Relaxed structures from a DFT study of an In vacancy near the interface of Al2O3 on cation-terminated In0.5Ga0.5As(001)

They can include metastable forms and reference structures, such as a clean host or a free molecule. Learned potentials proposed many of the starting structures, and made any amorphous part.

A periodic cell (Al58As48Ga28H2In27O98, charge +2, net moment 1 μB), relaxed in HSE06:
261
Lattice="11.849 0 0 0 11.7451 0 0.4268 0.5867 31.418" pbc="T T T"
In 6.54 5.776 0.065
Ga 2.736 3.326 0.221
Ga 9.115 3.387 0.216
In 11.525 6.703 0.18
O 8.215 10.675 0.282
In 6.265 0.017 0.534
Ga 2.891 9.292 0.731
Ga 9.293 9.318 0.998
As 4.364 4.84 1.465
As 7.613 1.927 1.648
As 10.293 4.909 1.699
As 7.608 7.565 1.744
As 1.463 7.685 1.8
As 1.728 1.823 1.925
As 4.405 10.687 1.955
In 11.394 9.323 2.907
In 5.821 3.346 3.093
In 11.829 3.312 3.124
Ga 3.013 6.193 3.117
In 5.948 8.978 3.219
Ga 8.849 6.17 3.325
Ga 2.93 0.325 3.42
Ga 8.646 0.651 3.477
As 1.415 10.494 4.547
As 1.659 4.712 4.598
As 7.553 10.546 4.632
As 4.399 1.82 4.699
As 10.307 1.876 4.72
As 7.464 4.665 4.679
As 4.296 7.619 4.677
As 10.289 7.665 4.669
Ga 2.992 3.264 6.143
In 11.903 6.188 6.105
Ga 2.864 9.102 6.077
In 5.956 0.289 6.169
In 11.881 0.289 6.151
Ga 8.855 3.272 6.2
In 5.924 6.177 6.168
Ga 8.947 9.095 6.166
As 4.291 10.554 7.541
As 1.617 1.789 7.589
As 7.543 1.755 7.642
As 4.347 4.703 7.625
As 10.289 4.727 7.586
As 1.608 7.638 7.618
As 7.522 7.668 7.605
As 10.274 10.588 7.616
Ga 2.985 0.303 9.057
Ga 8.919 0.288 9.114
In 5.946 3.241 9.111
In 11.859 3.236 9.087
Ga 2.989 6.17 9.085
Ga 8.918 6.191 9.064
In 5.898 9.118 9.076
In 11.855 9.105 9.096
As 4.357 1.749 10.542
As 1.607 4.722 10.537
As 7.571 4.723 10.539
As 1.614 10.582 10.529
As 7.535 10.555 10.54
As 10.302 1.744 10.568
As 4.371 7.597 10.557
As 10.294 7.606 10.56
In 6.001 0.326 12.024
Ga 2.983 3.246 11.979
Ga 8.946 3.253 12.008
Ga 2.961 9.067 11.965
Ga 8.904 9.062 12.009
In 11.896 0.279 12.07
In 6.004 6.172 12.071
In 11.897 6.164 12.08
As 4.365 10.524 13.353
As 1.621 1.835 13.478
As 7.588 1.827 13.482
As 4.382 4.663 13.467
As 10.331 4.655 13.538
As 1.629 7.66 13.539
As 10.274 10.502 13.476
As 7.617 7.606 13.568
Ga 3.049 0.29 14.754
Ga 8.964 0.309 14.887
Ga 3.031 6.132 14.924
In 5.964 9.163 14.89
In 5.936 3.21 15.006
In 11.772 9.012 15.049
In 11.904 3.235 15.102
Ga 8.999 6.082 15.063
As 1.583 10.703 16.203
As 4.497 1.471 16.34
As 7.453 10.765 16.313
As 4.494 7.569 16.36
As 10.356 1.595 16.494
As 7.626 4.545 16.517
As 1.763 4.701 16.486
As 10.388 7.438 16.671
Ga 2.9 9.062 17.394
Ga 8.764 9.102 17.492
Ga 3.071 2.903 17.648
In 6.407 6.448 17.782
In 0.419 0.492 18.007
Ga 8.865 2.825 18.014
O 1.55 7.996 18.153
In 6.109 0.392 18.285
In 0.53 6.18 18.309
O 7.375 8.16 18.374
O 1.622 2.108 18.599
O 7.866 1.488 18.955
O 4.351 3.322 18.956
H 9.623 3.717 19.04
O 2.846 10.031 19.077
O 8.778 10.14 19.127
O 3.384 6.001 19.52
O 4.395 0.702 19.63
Al 1.4 8.985 19.583
Al 7.241 9.283 19.746
O 5.759 10.248 19.684
O 0.735 4.587 19.769
Al 4.603 4.83 19.793
O 6.092 5.821 19.777
O 11.546 9.317 19.823
O 11.702 11.741 19.952
Al 1.181 2.93 20.094
Al 10.233 10.61 20.122
Al 4.075 10.786 20.141
O 11.851 6.938 20.467
Al 4.419 2.252 20.587
Al 8.075 1.47 20.77
O 6.33 2.216 20.935
O 11.531 2.458 20.915
O 2.34 8.326 20.933
Al 3.135 6.8 21
O 9.64 0.465 21.148
O 2.638 2.898 21.096
Al 0.503 5.486 21.243
O 7.249 8.194 21.182
Al 6.257 6.694 21.339
Al 11.07 8.321 21.321
O 4.781 4.022 21.384
O 9.666 9.516 21.411
Al 11.509 0.777 21.628
O 8.644 3.068 21.556
O 3.228 10.65 21.804
Al 6.792 3.685 21.926
Al 10.37 3.236 22.03
O 2.163 5.645 22.002
O 4.607 6.89 21.974
O 7.413 11.963 21.97
O 4.352 1.232 22.22
O 11.018 4.877 22.247
Al 3.122 4.057 22.424
O 6.989 5.431 22.357
O 1.274 0.923 22.491
O 9.959 7.373 22.468
Al 8.557 8.545 22.472
O 0.409 9.052 22.483
Al 2.224 9.252 22.45
Al 6.039 1.117 22.623
Al 9.043 11.511 22.835
Al 2.92 12.136 22.831
O 10.932 11.45 23.081
O 11.095 2.364 23.415
O 6.574 2.719 23.39
Al 10.316 5.993 23.465
O 1.689 3.738 23.615
O 2.963 8.073 23.584
O 8.589 9.966 23.647
O 4.198 4.718 23.72
Al 3.91 6.538 23.767
O 7.67 7.684 23.812
Al 11.87 10.183 23.799
Al 1.094 2.073 23.924
O 8.921 1.172 24.014
Al 7.298 5.99 24.051
O 1.842 10.246 24.088
O 8.996 5.168 24.267
O 6.237 0.48 24.404
O 2.808 1.235 24.425
O 11.796 6.354 24.43
Al 7.4 1.79 24.605
Al 1.304 5.154 24.666
O 5.417 6.77 24.669
Al 10.37 1.739 24.989
Al 2.457 8.873 25.062
Al 8.222 8.931 25.063
O 10.974 9.435 25.117
Al 5.109 4.555 25.223
O 2.7 6.051 25.219
O 6.854 4.761 25.266
O 6.404 9.538 25.374
O 12.17 1.793 25.56
O 9.448 7.533 25.583
Al 11.331 7.712 25.633
Al 8.57 4.171 25.765
Al 5.512 8.107 25.82
Al 6.135 11.215 25.849
Al 3.743 1.397 25.921
O 10.236 3.383 25.909
O 4.673 2.969 25.991
O 7.87 2.513 26.097
O 1.214 4.309 26.237
O 3.807 8.573 26.15
O 9.812 0.519 26.338
O 1.222 8.446 26.293
O 12.177 11.081 26.532
O 8.629 9.732 26.648
Al 10.303 10.497 26.564
O 4.637 11.746 26.558
Al 11.688 3.457 26.922
O 4.593 5.301 26.878
Al 2.726 5.006 27.006
O 11.167 6.58 27.033
Al 0.81 0.901 27.074
Al 9.396 6.682 27.106
O 6.633 7.503 27.092
O 2.478 1.439 27.202
O 7.034 11.994 27.237
Al 8.473 1.265 27.34
O 8.677 5.111 27.309
Al 2.855 7.869 27.543
Al 0.786 9.805 27.626
Al 4.951 3.624 27.747
O 2.004 6.361 27.921
O 10.971 9.47 28.022
O 11.595 2.014 28.059
Al 5.698 6.352 28.142
Al 7.685 8.934 28.051
O 3.203 3.727 28.261
Al 12.174 6.152 28.374
O 2.254 9.276 28.447
Al 5.585 11.997 28.438
O 5.101 2.048 28.478
O 8.715 2.766 28.544
O 4.294 7.445 28.458
O 8.934 7.564 28.494
O 6.069 9.775 28.475
O 11.9 4.418 28.554
O 6.265 4.658 28.552
Al 3.28 1.882 28.771
Al 7.994 4.357 28.782
O 1.159 11.44 28.87
O 9.431 12.242 28.97
Al 10.193 2.04 29.171
O 3.893 11.896 29.194
Al 5.191 8.614 29.44
Al 10.138 8.597 29.374
O 8.608 9.66 29.437
Al 2.886 10.543 29.51
O 11.53 7.196 29.599
O 6.294 7.24 29.77
Al 8.36 11.265 29.939
O 6.742 12.005 29.926
O 1.74 1.968 29.964
Al 0.667 3.524 29.979
As 0.859 12.165 30.448
O 8.318 4.857 30.486
O 4.023 9.436 30.47
O 10.82 2.962 30.56
H 4.122 3.08 30.711
O 1.577 4.591 30.98
O 10.631 8.966 31.094
O 2.097 11.053 31.1

A periodic cell (Al58As48Ga28H2In27O98, charge +2, net moment 1 μB), relaxed in HSE06:
261
Lattice="11.849 0 0 0 11.7451 0 0.4268 0.5867 31.418" pbc="T T T"
In 6.57 5.688 0.021
O 7.829 10.576 0.138
Ga 9.118 3.278 0.205
Ga 2.863 3.44 0.173
In 11.308 6.666 0.307
In 6.111 0.088 0.434
Ga 8.849 9.21 0.859
Ga 2.999 9.283 0.885
As 4.404 4.817 1.491
As 7.631 1.851 1.629
As 1.546 7.565 1.729
As 10.478 4.638 1.755
As 7.478 7.424 1.828
As 10.364 10.613 2.108
As 4.326 10.878 2.056
In 0.507 2.793 3.09
In 5.918 3.273 3.084
Ga 3.033 6.148 3.162
Ga 8.955 0.468 3.276
Ga 8.967 6.029 3.262
In 5.923 9.089 3.293
Ga 2.692 0.666 3.365
In 0.182 9.087 3.397
As 1.689 4.647 4.59
As 7.61 10.581 4.633
As 4.407 1.853 4.691
As 10.38 1.888 4.661
As 7.522 4.645 4.672
As 4.322 7.62 4.688
As 10.294 7.596 4.679
As 1.694 10.634 4.795
In 5.981 0.289 6.128
In 0.086 6.118 6.11
In 5.983 6.172 6.149
Ga 8.952 9.108 6.148
In 11.852 0.329 6.195
Ga 3.069 3.309 6.173
Ga 8.949 3.255 6.161
Ga 3.033 9.112 6.222
As 7.596 1.748 7.597
As 1.674 1.799 7.594
As 4.418 4.727 7.649
As 10.328 4.698 7.612
As 1.647 7.611 7.608
As 7.576 7.653 7.601
As 4.418 10.576 7.633
As 10.301 10.557 7.626
Ga 3.023 0.316 9.075
Ga 8.948 0.283 9.097
In 6.015 3.229 9.094
In 11.924 3.225 9.105
Ga 3.034 6.174 9.097
Ga 8.967 6.183 9.067
In 5.996 9.104 9.119
In 11.901 9.086 9.09
As 4.407 1.764 10.541
As 1.651 4.731 10.55
As 7.611 4.721 10.538
As 1.646 10.579 10.522
As 10.332 1.739 10.558
As 4.412 7.603 10.564
As 10.331 7.607 10.563
As 7.597 10.563 10.568
In 6.031 0.328 12.023
Ga 3.024 3.249 11.98
Ga 8.982 3.251 12.001
Ga 2.994 9.072 11.96
Ga 8.95 9.061 12.021
In 11.923 0.274 12.06
In 6.035 6.165 12.066
In 11.929 6.167 12.081
As 4.39 10.528 13.347
As 1.647 1.835 13.463
As 7.617 1.831 13.475
As 4.409 4.67 13.468
As 10.356 4.66 13.529
As 1.657 7.67 13.534
As 10.309 10.504 13.482
As 7.641 7.607 13.563
Ga 3.067 0.29 14.74
Ga 8.982 0.31 14.876
Ga 3.05 6.139 14.915
In 5.979 9.158 14.882
In 5.961 3.213 14.993
Ga 9.014 6.081 15.05
In 11.928 3.238 15.082
In 11.802 9.018 15.05
As 1.605 10.712 16.2
As 4.507 1.484 16.318
As 7.461 10.768 16.297
As 4.5 7.576 16.359
As 10.368 1.608 16.468
As 7.638 4.556 16.506
As 1.767 4.718 16.468
As 10.391 7.448 16.657
Ga 2.9 9.06 17.399
Ga 8.76 9.107 17.483
Ga 3.072 2.919 17.612
In 6.415 6.454 17.773
In 0.419 0.511 17.978
Ga 8.872 2.833 17.987
O 1.537 8.003 18.151
In 6.1 0.397 18.257
In 0.501 6.195 18.28
O 7.38 8.162 18.375
O 1.624 2.132 18.568
O 7.859 1.499 18.914
O 4.343 3.334 18.932
H 9.636 3.721 19.011
O 2.839 10.019 19.081
O 8.771 10.147 19.113
O 3.394 6.022 19.505
O 4.372 0.701 19.589
Al 1.385 8.984 19.586
O 0.74 4.628 19.748
Al 7.238 9.293 19.742
O 5.754 10.253 19.671
Al 4.6 4.84 19.769
O 6.089 5.832 19.769
O 11.54 9.34 19.843
O 11.67 11.763 19.903
Al 1.178 2.964 20.053
Al 10.219 10.624 20.103
Al 4.071 10.788 20.128
Al 4.403 2.255 20.546
O 11.827 6.964 20.463
Al 8.058 1.478 20.727
O 11.508 2.493 20.83
O 6.311 2.207 20.889
O 2.313 8.327 20.945
Al 3.132 6.815 20.982
O 9.619 0.484 21.104
O 2.627 2.933 21.072
Al 0.496 5.517 21.229
O 7.233 8.205 21.185
Al 6.237 6.708 21.331
Al 11.05 8.339 21.329
O 4.789 4.028 21.357
O 9.633 9.538 21.408
O 8.61 3.095 21.489
Al 11.469 0.816 21.574
O 3.224 10.635 21.794
Al 10.338 3.281 21.934
Al 6.75 3.695 21.879
O 7.398 11.948 21.917
O 2.161 5.664 21.987
O 4.593 6.926 21.975
O 4.339 1.225 22.157
O 11.001 4.909 22.22
O 6.973 5.44 22.34
O 1.269 0.926 22.38
Al 3.11 4.077 22.408
O 9.94 7.391 22.478
Al 8.534 8.546 22.476
O 0.385 9.044 22.511
Al 2.202 9.253 22.461
Al 6.026 1.116 22.56
Al 9.03 11.49 22.782
Al 2.908 12.137 22.779
O 10.913 11.45 23.019
O 11.042 2.37 23.287
O 6.566 2.714 23.335
Al 10.326 6.015 23.475
O 1.654 3.744 23.599
O 2.922 8.085 23.623
O 8.586 9.96 23.649
O 4.189 4.75 23.678
Al 3.857 6.554 23.749
Al 1.054 2.068 23.778
O 7.641 7.678 23.835
Al 11.847 10.212 23.789
O 8.892 1.154 23.958
Al 7.321 5.97 24.023
O 1.819 10.299 24.078
O 6.208 0.478 24.343
O 2.81 1.28 24.34
O 8.991 5.176 24.251
Al 7.379 1.783 24.548
O 11.793 6.336 24.453
Al 1.255 5.104 24.706
O 5.306 6.769 24.738
Al 10.35 1.712 24.89
Al 2.424 8.944 25.084
Al 8.213 8.937 25.067
Al 5.045 4.698 25.237
O 6.821 4.784 25.249
O 11.064 9.536 25.214
O 12.117 1.521 25.27
O 2.69 5.928 25.269
O 6.376 9.543 25.376
O 9.514 7.57 25.568
Al 8.55 4.155 25.72
Al 11.43 7.742 25.697
Al 3.699 1.475 25.849
O 10.252 3.377 25.843
Al 6.093 11.231 25.79
Al 5.435 8.145 25.855
O 7.856 2.506 26.04
O 4.591 3.066 25.982
O 1.275 8.29 26.233
O 3.764 8.709 26.2
O 9.8 0.505 26.288
O 1.113 4.286 26.3
O 4.615 11.839 26.506
Al 10.322 10.49 26.64
O 8.619 9.716 26.656
Al 0.723 1.064 26.868
Al 2.654 5.07 27.029
O 4.542 5.35 26.951
O 12.139 11.168 27.01
O 2.399 1.484 27.118
Al 11.497 3.707 27.067
O 11.16 6.52 27.063
Al 9.396 6.67 27.063
O 6.576 7.495 27.091
O 6.987 12.009 27.174
Al 8.457 1.247 27.278
O 8.702 5.078 27.265
Al 2.681 8.022 27.559
Al 4.878 3.662 27.742
O 11.554 2.114 27.941
O 1.965 6.417 27.997
Al 7.641 8.885 27.999
Al 5.614 6.355 28.14
O 10.865 9.402 28.126
O 3.126 3.768 28.311
Al 5.484 12.085 28.311
O 4.202 7.548 28.447
Al 0.499 10.228 28.432
O 4.971 2.084 28.46
O 8.762 2.748 28.492
O 6.258 4.636 28.523
Al 12.147 6.22 28.461
O 8.865 7.49 28.469
O 6.059 9.738 28.461
O 2.084 9.444 28.637
Al 3.16 1.879 28.704
Al 7.997 4.325 28.741
O 11.859 4.49 28.708
O 9.293 12.176 28.88
Al 10.201 1.901 29.119
O 3.779 11.874 29.062
Al 10.003 8.509 29.42
Al 5.225 8.573 29.447
O 8.497 9.591 29.432
O 11.483 7.229 29.68
Al 3.107 10.45 29.673
O 12.095 11.42 29.726
O 6.221 7.138 29.761
Al 8.124 11.222 29.79
O 6.566 12.077 29.805
O 1.713 1.895 29.916
Al 0.66 3.435 30.016
O 10.835 2.79 30.538
O 8.343 4.804 30.455
O 4.195 9.406 30.602
As 0.992 12.256 31.017
H 3.978 2.698 31.128
O 1.593 4.381 31.146
O 10.368 8.802 31.17
O 2.293 11.034 31.16

A periodic cell (Al58As48Ga28H2In27O98, charge +1), relaxed in HSE06:
261
Lattice="11.849 0 0 0 11.7451 0 0.4268 0.5867 31.418" pbc="T T T"
In 6.548 5.758 0.066
Ga 9.055 3.3 0.182
In 11.519 6.683 0.259
O 8.325 10.698 0.323
Ga 3.065 3.264 0.417
In 6.367 11.745 0.628
Ga 3.032 9.251 0.899
Ga 9.373 9.338 1.082
As 4.484 4.897 1.621
As 1.706 1.611 1.654
As 10.303 4.817 1.675
As 7.675 7.549 1.747
As 7.6 1.945 1.762
As 1.499 7.663 1.86
As 4.545 10.654 2.077
In 0.128 3.206 2.958
In 11.466 9.315 2.965
In 5.864 3.346 3.214
Ga 3.038 6.19 3.2
Ga 2.936 0.384 3.34
Ga 8.923 6.131 3.308
In 6.056 8.917 3.292
Ga 8.69 0.666 3.536
As 1.659 4.649 4.583
As 1.484 10.521 4.555
As 4.395 1.797 4.728
As 10.399 1.906 4.693
As 7.54 4.676 4.73
As 4.338 7.622 4.736
As 10.323 7.646 4.689
As 7.62 10.537 4.684
In 11.913 0.296 6.14
In 0.099 6.154 6.085
Ga 2.901 9.122 6.094
In 5.977 0.283 6.168
Ga 3.006 3.254 6.151
Ga 8.936 3.267 6.202
In 5.967 6.166 6.199
Ga 8.999 9.085 6.192
As 7.587 1.749 7.629
As 1.64 1.781 7.611
As 4.371 4.691 7.635
As 10.336 4.729 7.61
As 1.637 7.627 7.608
As 7.56 7.668 7.631
As 4.324 10.56 7.569
As 10.324 10.589 7.627
Ga 3.011 0.306 9.067
Ga 8.949 0.285 9.104
In 5.983 3.229 9.096
In 11.891 3.231 9.099
Ga 3.017 6.171 9.078
Ga 8.952 6.186 9.071
In 5.927 9.116 9.083
In 11.894 9.094 9.088
As 4.386 1.756 10.545
As 1.635 4.728 10.541
As 7.592 4.719 10.538
As 1.637 10.578 10.533
As 7.562 10.559 10.542
As 10.32 1.744 10.572
As 4.39 7.598 10.56
As 10.321 7.613 10.564
In 6.021 0.326 12.016
Ga 3.007 3.251 11.973
Ga 8.963 3.253 12.002
Ga 2.979 9.067 11.962
Ga 8.923 9.064 12.003
In 11.913 0.275 12.062
In 6.021 6.168 12.059
In 11.917 6.167 12.073
As 4.381 10.527 13.345
As 1.636 1.839 13.465
As 7.6 1.831 13.477
As 4.395 4.672 13.465
As 10.342 4.665 13.528
As 1.642 7.665 13.538
As 10.286 10.505 13.472
As 7.627 7.608 13.559
Ga 3.058 0.293 14.736
Ga 8.97 0.31 14.873
Ga 3.038 6.138 14.918
In 5.968 9.158 14.879
In 5.944 3.215 14.99
Ga 9.001 6.086 15.047
In 11.779 9.016 15.039
In 11.918 3.244 15.08
As 1.589 10.711 16.184
As 4.496 1.484 16.32
As 7.452 10.766 16.297
As 4.492 7.575 16.359
As 10.356 1.613 16.464
As 7.624 4.559 16.503
As 1.758 4.718 16.476
As 10.379 7.447 16.659
Ga 2.888 9.062 17.385
Ga 8.748 9.104 17.485
Ga 3.071 2.92 17.624
In 6.405 6.454 17.779
In 0.414 0.515 17.964
Ga 8.862 2.839 17.983
O 1.527 8.006 18.14
In 6.1 0.397 18.254
In 0.495 6.195 18.291
O 7.371 8.16 18.383
O 1.62 2.127 18.572
O 7.854 1.504 18.913
O 4.351 3.34 18.933
H 9.627 3.727 19.007
O 2.83 10.029 19.062
O 8.761 10.147 19.112
O 3.398 6.026 19.505
O 4.376 0.707 19.584
Al 1.379 8.991 19.573
O 5.745 10.251 19.667
O 0.738 4.617 19.753
Al 4.602 4.843 19.778
O 6.098 5.825 19.776
Al 7.231 9.293 19.751
O 11.53 9.334 19.833
O 11.666 11.757 19.884
Al 1.176 2.954 20.064
Al 10.212 10.621 20.098
Al 4.062 10.793 20.115
O 11.819 6.955 20.449
Al 4.412 2.256 20.552
Al 8.058 1.483 20.727
O 11.5 2.489 20.836
O 6.314 2.22 20.895
O 2.313 8.329 20.924
Al 3.13 6.816 20.986
O 9.622 0.485 21.093
O 2.639 2.924 21.062
Al 0.486 5.511 21.23
O 7.228 8.21 21.195
Al 6.246 6.704 21.339
Al 11.041 8.333 21.32
O 4.783 4.032 21.367
O 9.629 9.541 21.405
O 8.611 3.095 21.498
Al 11.471 0.801 21.555
O 3.203 10.647 21.764
Al 6.759 3.702 21.895
O 7.405 11.952 21.905
Al 10.338 3.274 21.951
O 2.154 5.666 21.979
O 4.595 6.901 21.968
O 4.349 1.211 22.159
O 10.981 4.911 22.216
O 1.253 0.94 22.355
Al 3.114 4.077 22.403
O 6.969 5.446 22.363
Al 2.199 9.257 22.442
O 9.93 7.389 22.458
Al 8.536 8.558 22.492
O 0.383 9.031 22.495
Al 6.034 1.108 22.571
Al 9.041 11.497 22.785
Al 2.887 12.147 22.754
O 10.926 11.443 23
O 11.05 2.396 23.317
O 6.554 2.718 23.348
O 1.641 3.757 23.539
Al 10.281 6.013 23.468
O 2.96 8.102 23.583
O 4.199 4.722 23.707
O 8.597 9.976 23.662
Al 1.044 2.08 23.779
Al 3.9 6.556 23.767
Al 11.837 10.193 23.783
O 8.928 1.179 23.931
O 7.682 7.692 23.85
O 1.814 10.3 24.048
Al 7.254 6.006 24.069
O 6.278 0.467 24.324
O 2.759 1.326 24.29
O 8.963 5.191 24.279
O 11.76 6.348 24.423
Al 7.417 1.785 24.532
Al 1.236 5.134 24.615
O 5.4 6.806 24.673
Al 10.353 1.745 24.926
Al 2.445 8.947 25.048
Al 8.238 8.952 25.101
Al 5.081 4.513 25.23
O 2.665 5.995 25.171
O 11.014 9.504 25.179
O 12.127 1.593 25.316
O 6.819 4.746 25.262
O 6.421 9.547 25.397
O 9.497 7.568 25.619
Al 11.407 7.728 25.682
Al 3.664 1.384 25.793
Al 8.555 4.162 25.758
Al 5.488 8.139 25.842
Al 6.055 11.233 25.768
O 10.262 3.408 25.887
O 7.876 2.487 26.032
O 4.576 2.953 26.006
O 3.791 8.641 26.139
O 1.156 4.285 26.187
O 1.262 8.314 26.181
O 4.474 11.671 26.249
O 9.775 0.504 26.274
Al 10.32 10.499 26.637
O 8.636 9.727 26.712
O 12.124 11.122 26.833
Al 0.708 1.026 26.902
Al 2.677 5.123 26.862
O 4.543 5.283 26.855
Al 11.598 3.667 27.044
O 2.417 1.375 27.123
O 11.158 6.492 27.062
Al 9.389 6.67 27.118
O 6.604 7.509 27.118
O 6.937 11.985 27.207
Al 8.446 1.225 27.304
O 8.649 5.093 27.315
Al 2.737 7.962 27.493
Al 4.812 3.556 27.783
O 11.557 2.092 27.949
O 1.98 6.4 27.89
Al 5.623 6.327 28.124
Al 7.688 8.913 28.093
O 3.038 3.855 28.228
O 10.923 9.466 28.163
Al 0.662 10.143 28.195
Al 12.182 6.202 28.434
O 4.241 7.495 28.38
O 4.956 1.932 28.473
O 8.675 2.717 28.473
O 6.18 4.587 28.514
O 8.919 7.538 28.519
O 2.122 9.233 28.57
O 6.073 9.785 28.558
Al 5.726 11.761 28.577
Al 3.295 1.37 28.663
O 12.128 4.443 28.656
Al 7.922 4.293 28.77
O 9.435 12.186 28.88
O 3.985 11.539 29.074
Al 10.188 2.012 29.156
O 1.249 11.4 29.308
Al 1.766 3.778 29.489
Al 10.097 8.546 29.468
Al 5.138 8.57 29.453
O 8.569 9.612 29.53
O 11.488 7.175 29.669
Al 2.83 10.421 29.725
O 6.207 7.17 29.766
O 2.087 1.972 29.882
Al 8.46 11.252 29.991
O 6.831 11.993 29.996
O 8.227 4.818 30.473
O 4.003 9.298 30.587
O 10.505 2.742 30.663
As 1.175 0.707 30.948
O 2.119 4.662 30.902
H 4.572 3.081 30.972
O 10.647 8.948 31.16
O 2.393 11.17 31.363
